We ran r2SCAN on rhombohedral Zn7S2Se3Te2 (R3m) and found that its lowest optical phonon at the zone centre (negative if imaginary) is 28.19 cm⁻¹.